Calculated properties

tetragonal (P42/nmc) HfO2 doped with 6.25 at.% Si (cation basis), Hf30Si2O64 SQS supercell, one configuration, matched to the polar phase's (111) plane at +2% biaxial strain, own lowest-energy orientation; r2SCAN+rVV10 (remark: the tetragonal cell is distorted, and is tetragonal only on average); ECN of Si: 4.0; average bond length of Si: 1.666 Å; ECN of Hf: 6.4; average bond length of Hf: 2.122 Å; ECN of O: 3.0; average bond length of O: 2.064 Å